Compound & Symmetry & Method & Remark & ΔE$_{f}$ [eV atom⁻¹] & measured \\
\hline
Al$_{6}$CuGe$_{2}$ & #189 & OFR2 & - & 0.03 & - \\
ordered BiInS$_{0.5}$Te$_{2.5}$ & #160 & r2SCAN+rVV10 & - & -0.34 & - \\
FeB-type HfSi & Pnma & SCAN+rVV10 & - & -0.82 & formation enthalpy = -0.737 eV/atom (298 K) \\
Cu$_{3}$NiTi$_{4}$ & #99 & SevenNet-0 (machine-learned potential) & - & -0.20 & - \\
AlNi$_{2}$Y & #194 & MACE-MPA-0 (machine-learned potential) & - & -0.58 & - \\
Ti2IrN & R-3m & PBEsol & - & -1.32 & - \\
Cd$_{6}$TeS$_{4}$Se & #8 & SevenNet-0 (machine-learned potential) & - & -0.60 & - \\
H$_{3}$OCl & #160 & MS2 & doubtful: it includes the strain energy of another functional's geometry & -0.83 & - \\
ordered TiGa$_{0.5}$Al$_{0.5}$ & #225 & RPA@r2SCAN & - & -0.29 & - \\
Zn$_{2}$PN$_{3}$ & #36 & r2SCAN+D4 & - & -0.61 & - \\
Y2AsN & P4/mmm & PET-OMat-S (machine-learned potential) & - & -1.22 & - \\
Zn$_{2}$Cd$_{2}$BeSe$_{5}$ & #44 & SCAN+rVV10 & doubtful: it includes the strain energy of another functional's geometry & -0.72 & - \\
calcium pyrotantalate & #2 & r2SCAN+rVV10 & - & -3.26 & - \\
MgHg2Te3 & I-4m2 & PBEsol & - & -0.36 & - \\
CsLiZrF6 & P312 & HSE06 & - & -3.57 & - \\
W2N & Pmmn & HSE06 & - & -0.12 & W2N (Fm-3m): formation enthalpy = -71 kJ/mol (298 K) \\